r²SCAN gives ZnSnF4 [P213] a formation energy of -2.43 eV per atom. r2SCAN+rVV10 predicts that Sr3AlO4F [I4/mcm] has a formation energy of -3.42 eV per atom. r2SCAN+rVV10 gives Cs2AgSbCl6 [R-3m] a formation energy of -1.57 eV per atom. r2SCAN+rVV10 gives NbVO5 [P21/c] a formation energy of -2.72 eV per atom. r2SCAN+rVV10 gives CsLiS [P4/nmm] a formation energy of -1.42 eV per atom. r2SCAN+rVV10 predicts that Tl2CuScCl6 [R3] has a formation energy of -1.63 eV per atom. BEEF-vdW predicts that NbCoGa5 [P4/mmm] has a formation energy of -0.17 eV per atom. r2SCAN+rVV10 predicts that Ca3AsCl3 [Pm-3m] has a formation energy of -2.36 eV per atom.